Within r2SCAN+rVV10 shifted to the HSE06 gap, Rb$_{2}$PdBr$_{3}$Cl (Amm2) is found to have a theoretical onset–gap separation (E$_{onset}$ − E$_{gap}$) of 0.90 eV, a photon energy hν at the 10 per micron onset of direct absorption of 3.92 eV, a direct-transition absorption coefficient α(589 nm) of 0.00 per μm and an ideal solar cell efficiency η (thickness L = 0.5 μm, direct absorption) of 1.3 %.

Within r2SCAN+rVV10, Fr$_{2}$GdAgCl$_{6}$ (Fm$\bar{3}$m) is found to have an electron DOS effective mass of 26 m0, a conduction band effective density of states N$_{c}$ at 300 K of 3.3e+21 per cm³, a separation between the lowest conduction band and the next one of the same spin of 0.06 eV, a spin splitting between the conduction band edges of 1.00 eV, a m$_{h}$* of 1.1 m0 and a valence-band density-of-states effective mass of 6.0 m0.

Within r2SCAN meta-GGA, CaLaNiPd (Amm2) is found to have a 5d-projected electron count per La site in the occupied bands of 2.3, an occupied La 5d band center relative to the Fermi level of -2.09 eV, a 4f-projected electron count per La site in the occupied bands of 0.2, an occupied La 4f band center relative to the Fermi level of -1.66 eV, a 3d-projected electron count per Ni site in the occupied bands of 8.9 and an occupied Ni 3d band center relative to the Fermi level of -1.54 eV.

Within r2SCAN meta-GGA, Y$_{2}$GaSn$_{2}$ (C2/m) is found to have a N(E$_{F}$) of 0.31 per eV per atom.

USnSe$_{3}$ (P2$_{1}$/m) was studied in r2SCAN+rVV10, where its magnetic moment per atom equals 0.40 μB per atom.

Within r2SCAN meta-GGA, Rb$_{2}$SbO(OH)$_{5}$ (P$\bar{1}$) is found to have an energy spacing of the two uppermost valence bands of 0.04 eV.

Within r2SCAN meta-GGA, RuIr2Zn (P4/mmm) is found to have a real part of the dielectric constant at a wavelength of 633 nm of -11 and an imaginary part of the dielectric function at 633 nm of 28.

Within r2SCAN+rVV10, C$_{30}$H$_{34}$O$_{8}$ (C2) is found to have a theoretical band gap of 4.56 eV.

Within r2SCAN meta-GGA, Ce$_{3}$Al (Pm$\bar{3}$m) is found to have a minimum Ce–Al interatomic distance of 3.35 Å and a smallest cerium–cerium separation d$_{min}$ of 3.35 Å.

Ca2Pt3Zn (R-3m) was studied in r2SCAN meta-GGA, where its N(E$_{F}$) equals 0.29 per eV per atom.

Within r2SCAN+U, YFe$_{2}$O$_{4}$ (C2/m) is found to have a N(E$_{F}$) of 0.16 per eV per atom.

Within r2SCAN+rVV10, C$_{28}$H$_{36}$S$_{2}$ (P$\bar{1}$) is found to have a 2p-projected electron count per C site in the occupied bands of 3.2, an occupied C 2p band centre relative to the VBM of -5.38 eV, a 1s-projected electron count per H site in the occupied bands of 0.7, an occupied H 1s band centre relative to the VBM of -5.30 eV, a 3p-projected electron count per S site in the occupied bands of 3.9 and an occupied S 3p band centre relative to the VBM of -3.82 eV.

Within r2SCAN meta-GGA, CsRb$_{2}$CrH$_{6}$ (Fm$\bar{3}$m) is found to have an AFM ordering temperature (T$_{N}$) of 5.2 K, a mean-field transition temperature T$_{MF}$ of 7.2 K, a Curie–Weiss temperature of -10 K and an energy width of the spin-wave spectrum of 1.5 meV.

Ca$_{3}$Y$_{2}$Sb$_{3}$O$_{14}$ (C2/m) was studied in r2SCAN meta-GGA, where its ΔE$_{f}$ equals -2.61 eV/atom.

YAg$_{2}$InO$_{4}$ (P$\bar{3}$m1) was studied in r2SCAN meta-GGA, where its V/N equals 15.7 Å³ per atom.

Within r2SCAN meta-GGA, EuNi2GeSi (I4mm) is found to have a minimum Ni–Si interatomic distance of 2.29 Å, a minimum Ni–Ge interatomic distance of 2.37 Å and a minimum Eu–Ge interatomic distance of 3.14 Å.